| Compound | Case | Theory | Remark | Result |
|---|---|---|---|---|
| (101)-oriented alpha-cristobalite SiO2 with 4.9 Q3 Si-OH surface sites per nm² | band of the O-H stretch of OH bonded to Si (one mode per cell) at the reacting site after the step O-Ru(C5H5)* + H2O → O-Ru(OH)* + CpH (earlier: RuCp2 binds at O-H and loses Cp as CpH), 1.6 nm² cell | PBEsol | not checked against measurements; the product may have lower forms | infrared intensity (per cell, field normal to the surface) 16 km/mol |
| InGaZnO4 (amorphous, surface OH: 6.9 nm⁻²) | band of the bend of OH bonded to Ga (the lower in wavenumber of 2 such; one mode per cell) at the reacting site after the step O-H* + AlMe3 → O-AlMe2* + CH4, 1.2 nm² cell | rev-vdW-DF2 | not checked against measurements; one small patch, and a learned potential made the glass; the product may have lower forms | infrared intensity (per cell, field normal to the surface) 16 km/mol |
| hydroxylated monoclinic HfO2(-111), with 2.3 terminal OH and 2.3 bridging OH per nm² | band of the O-H stretch of OH bonded to two Hf (one mode per cell) at the reacting site after the step O-MoF5* + H2O → O-MoF4(OH)* + HF (earlier: MoF6 binds at O-H and loses F as HF), 1.3 nm² cell | PBEsol | not checked against measurements; other bonds also changed, which the equation doesn't show; the product may have lower forms; rough, from few k-points | infrared intensity (per cell, summed over both in-plane directions) 16 km/mol |
| clean Ru(0001) | band of the rock of CH3 bonded to N (the highest in wavenumber of 3 such; one mode per cell) at the reacting site after the step SiMe3* → SiMe2* + Me* (earlier: SiMe3(NMe2) dissociates at its bond to NMe2), 1.0 nm² cell | PBEsol | not checked against measurements; the product may have lower forms | infrared intensity (per cell, field normal to the surface) 2.3 km/mol |
| clean Si(001)-2×1 | band of the Ge-Si stretch of SiH bonded to two Cl and Ge (one mode per cell) at the reacting site after the step SiH2Cl2(g) → SiHCl2* + H* (at the two atoms of one dimer (bare Ge and bare Ge)), 2.4 nm² cell | r2SCAN+rVV10 | not checked against measurements; the product may have lower forms | infrared intensity (per cell, field normal to the surface) 0.1 km/mol |
| NH2/NH-terminated β-Si3N4(0001) (6.0 NH2 nm⁻², 6.0 NH nm⁻²) | band of the bend of CH bonded to two C and Hf (mixed with the C-C stretch of CH bonded to two C and Hf; the 2nd highest in wavenumber of 5 such; 3 modes per cell) at the reacting site after the step N-H* + Hf(MeCp)2Me(OMe) → N-Hf(MeCp)2(OMe)* + CH4, 1.5 nm² cell | r2SCAN+rVV10 | not checked against measurements; the product may have lower forms | infrared intensity (per cell, field normal to the surface) 1.2 km/mol |
| pristine Ge(100) in the p(2×2) asymmetric-dimer structure | band of the scissor of CH2 bonded to C and N (mixed with the antisymmetric deformation of CH3 bonded to N; antisymmetric deformation of CH3 bonded to C; 4 modes per cell) at the reacting site after the step Hf(NEtMe)4 → Hf(NEtMe)3* + NEtMe*, 1.3 nm² cell | rev-vdW-DF2 | not checked against measurements; the product may have lower forms | infrared intensity (per cell, field normal to the surface) 2.8 km/mol |